First-principles data

formula & system & theory & remark & quadrupole coupling C_Q of ⁷¹Ga [MHz] \\
\hline
InGaZnO$_{4}$ in a low-density amorphous state at 5.24 g/cm³ & Ga atom (bonded to 4 O at 1.81 to 1.88 Å), defect-free, quenched sample 5 & LAK on r²SCAN geometries & such values missed their lab check; a learned potential made the glass & -12.2 \\